DFT results

Within r²SCAN, Ca solute in NiSi (nickel monosilicide) [Pnma] (chemical potentials bounded by the elemental phases or spontaneous vacancy formation, competing compounds not considered) (remark: this method missed its lab check; this route is in doubt) is found to have an activation energy for Si-vacancy-mediated diffusion at equilibrium under Ni-rich conditions, referenced to the most stable site of 1.47 eV and an activation energy for Si-vacancy-mediated diffusion at equilibrium under Si-rich conditions, referenced to the most stable site of 2.41 eV.
Within PBEsol on r2SCAN geometries, dissolved Pt in ZrSi2 [Cmcm] (rich limits set by the pure elements or spontaneous vacancies, ignoring other compounds) (remark: the same calculation in r2SCAN missed its lab check) is found to have an activation energy for Si-vacancy-mediated diffusion at equilibrium under Zr-rich conditions, referenced to the most stable site of 2.12 eV and an activation energy for Si-vacancy-mediated diffusion at equilibrium under Si-rich conditions, referenced to the most stable site of 3.26 eV.
Within optB86b-vdW on r2SCAN geometries, La solute in RuSi (ruthenium monosilicide) [Pm3̄m] (chemical potentials bounded by the elemental phases or spontaneous vacancy formation, competing compounds not considered) (remark: the same calculation in r2SCAN missed its lab check) is found to have an activation energy for Si-vacancy-mediated diffusion at equilibrium under Ru-rich conditions, referenced to the most stable site of 1.29 eV and an activation energy for Si-vacancy-mediated diffusion at equilibrium under Si-rich conditions, referenced to the most stable site of 1.89 eV.
Al solute in RhSi (rhodium silicide) [Pnma] (chemical potentials bounded by the elemental phases or spontaneous vacancy formation, competing compounds not considered) was studied in RPBE on r2SCAN geometries (remark: the same calculation in r2SCAN missed its lab check), where its activation energy for Si-vacancy-mediated diffusion at equilibrium under Rh-rich conditions, referenced to the most stable site equals 2.00 eV and its activation energy for Si-vacancy-mediated diffusion at equilibrium under Si-rich conditions, referenced to the most stable site equals 3.70 eV.